Simulation summary

With r2SCAN+rVV10, we obtain for the reaction O-H* + SnCl4 → O-SnCl3* + HCl (first ligand exchange) on low-cristobalite SiO2(101) carrying 4.9 single (Q³) SiOH groups per 100 Å² (1.63 nm² supercell) a length of the new tin–oxygen bond in the reaction product of 1.92 Å.